Crystal, Symmetry, System, Theory, Result
(100)-oriented Mg2AgSn surface, #123, half a plane of Mg termination above AgSn, r2SCAN meta-GGA, displacement of surface magnesium atoms away from the middle of the slab -0.22 Å
(100)-oriented Cu surface, -, Cu termination above Cu, r2SCAN meta-GGA, displacement of surface copper atoms away from the middle of the slab -0.03 Å
(100)-oriented perovskite LaLuO3 surface, -, 2 O termination above LaO, r2SCAN meta-GGA, displacement of surface oxygen atoms away from the middle of the slab -0.36 Å
(001)-oriented Fe3Pd4 surface, #12, Pd termination above Pd and Fe, r2SCAN meta-GGA, displacement of surface palladium atoms away from the middle of the slab -0.08 Å